PBEsol gives antifluorite Li2Te (space group Fm-3m) (at 4 GPa) a static relative permittivity of 7. PBE+D3 predicts that SiSb₂ (space group Pa3̄) has a compression modulus of 57 GPa.